First-principles data

| formula | space group | case | theory | result |
|---|---|---|---|---|
| Sr3Al2NbO9 | P-3m1 | (10-10) surface, ending in half a plane of O over SrAlO, 2 O and SrNbO | r2SCAN | outward displacement of the outermost O atoms relative to the slab centre 0.20 angstrom |
| FeInB₂O₆ | R-3 | (01-12) surface plane, terminated by half a layer of O, with half a layer of B₂O₂, half a layer of O and FeIn beneath | r²SCAN+U | outward displacement of the outermost O atoms relative to the slab centre -1.82 angstrom |
| RuLaBN | P4/nmm | (001) surface plane, N-terminated, with La beneath | r2SCAN | outward displacement of the outermost N atoms relative to the slab centre -0.01 angstrom |
| AgGaS2 | Pna21 | (010) surface, ending in S over AgGa | r2SCAN | outward displacement of the outermost S atoms relative to the slab centre 0.32 angstrom |